DFT results

At the rSCAN level, hexagonal WSi2 [P6_222] (remark: doubtful: it includes the strain energy of another functional's geometry) shows an energy relative to the MoSi2 type structure of 61.25 meV/atom.